Within r2SCAN meta-GGA, Si: silicon with 1 Cu and 2 H added, and 1 Si removed, in charge state −1, structure eef94e is found to have an energy relative to the starting structure of -2.16 eV.